Simulation summary

Crystal  Space group  Case  Method  Remark  Change in relaxed ideal work of fracture per Ta atom (energy at the new surface minus that in the bulk, negative if embrittling) [eV]  Relative change in relaxed W_sep vs. the pure crystal [%]
cubic aluminum (Al)  Fm-3m, #225  cleavage along a (111) plane doped with Ta at Al sites, 3.63 Ta atoms/nm² (1 per 4 primitive surface cells), charge-neutral supercell, cleaved between atomic layers 2.30 Å apart  r2SCAN  this method missed its lab check  0.39  12.0
cubic copper (Cu)  Fm-3m, #225  cleavage along a (111) plane doped with Ta at Cu sites, 4.52 Ta atoms/nm² (1 per 4 primitive surface cells), charge-neutral supercell, cleaved between atomic layers 2.06 Å apart  RPBE on rescaled r2SCAN geometries  the same calculation in r2SCAN missed its lab check  0.33  10.3